tetragonal Li6MnS4 (space group P42/nmc) | r²SCAN | energy separation to the next valence band of the same spin 0.00 eV
Lu2MnS4 thiospinel | r²SCAN | energy separation to the next valence band of the same spin 0.00 eV